First-principles data

Q: What does HSE06-D3(BJ)//r2SCAN+rVV10 give for the ligand transfer F* + Zn(C2H5)2 → C2H5* + ZnF(C2H5), which hands C2H5 to a top Al atom (originally bonded to 5 F) on amorphous AlF3 (1.39 nm² cell) (remark: not checked against measurements; one site of one small amorphous model)?
A: The adsorption energy before reaction (negative if bound) is -0.97 eV, the reaction energy (from the separated reactants to the separated products) is 0.64 eV, the reaction energy (from the separated reactants to the adsorbed products, before desorption) is 0.01 eV and the desorption energy of the gaseous product is 0.63 eV.

Task: estimate the DFT-HSE06 result for a C_N-Zn_Al pair in wurtzite aluminum nitride [P63mc, #186] (in its lowest form at each charge) (remark: the spin is unsure; not checked against measurements).
Answer: lowest principal value of the elastic dipole (positive if it expands the crystal) (charge 0) 3.4 eV, middle principal value of the elastic dipole (positive if it expands the crystal) (charge 0) 13.0 eV and highest principal value of the elastic dipole (positive if it expands the crystal) (charge 0) 13.0 eV

Task: estimate the DFT-HSE06 result for Ag_i in beta-silicon nitride [P63/m, #176] (charge -2, spin 1/2, about Cs symmetry, nucleus: Si with 4 N at 1.69 to 1.75 Å, 3.2 Å from the atom with the most spin, mean of 2 alike) (remark: this charge is never the stable one; the isotropic part lacks core polarization).
Answer: isotropic ²⁹Si hyperfine coupling a -33.4 MHz and axial ²⁹Si hyperfine coupling b (A∥ = a + 2b) -1.97 MHz

Task: estimate the RPBE result for Ti diffusion along the Σ7 (21-30)[0001] symmetric tilt grain boundary in hcp Ru (remark: the same calculation in r2SCAN missed its lab check).
Answer: activation energy including any defect formation (along [4-510]) 3.66 eV